When V$_{Mn}^{0}$ (site 1 of 2) in YMnGeO$_5$ [#2] (32-atom cell) is calculated with DD-RSH-CAM, the theoretical width of the largest electronic gap close to E$_F$ is 3.321 eV, the theoretical E$_{LUMO}$ − E$_{HOMO}$ is 3.321 eV, the total spin magnetic moment of the cell is 3 μB and the largest atomic spin magnetic moment is 2.924 μB.

When Mn substituting for Cu in CuAl2O4 [I41/amd] (1 in 4) is calculated with r2SCAN, the DOS within ~0.4 eV of E$_F$ is 0.421 states/eV per atom, the spin polarization P close to the Fermi level is -39.60 %, the total spin magnetic moment of the cell is 6.924 μB and the largest atomic spin magnetic moment is 4.087 μB.

We ran HSE06 on the (100) surface of SrNi2Ga2 [P4/nmm] (4.2 Å film) and found that its theoretical band gap is 0.00 eV.

We ran PBEsol on MnPd$_7$ [#225] (remark: not the ground state) and found that its DOS within ~0.4 eV of E$_F$ is 1.239 states/eV per atom, its spin polarization P close to the Fermi level is -0.89 % and its largest atomic spin magnetic moment is 4.085 μB.